We ran PET-OMat-S (machine-learned potential) on FeTiZr₃Hf₂Se₂ [Cm] and found that its formation energy is -0.6 eV/atom. When RhZnYGe₂ [I-4m2] is calculated with LDA, the formation energy is -0.7 eV/atom.